DFT results

Compound; Symmetry; Theory; Computed bandgap energy [eV]
rhombohedral As2 Mg1 Se2 Te2; R-3m; r2SCAN+rVV10; 0.87